Simulation summary

| Crystal | System | Functional | Remark | ETS − E(gas-phase reactant) [eV] |
|---|---|---|---|---|
| HCOOH(ad) → CHOH(ad) + O(ad) on EtCp/Mo(110) (EtCp precoverage 2.3 × 10¹⁴ cm⁻²) | supercell area of 1.75 nm² | r2SCAN+rVV10//rev-vdW-DF2 | the same calculation in rev-vdW-DF2 missed its lab check on clean surfaces' barriers; any barrier to entering the layer is left out | -1.00 |
| reaction Ru(cymene)(tmm)* → Ru(tmm)* + cymene* on Ru(0001) precovered with 5.0 H per nm² | 1.59 nm² cell, cymene: p-cymene, tmm: trimethylenemethane | rev-vdW-DF2 | this method missed its lab check on clean surfaces' barriers; the search may have missed a lower arrangement of the layer; any barrier to entering the layer is left out; the saddle is mainly another motion than the bond's breaking | -0.74 |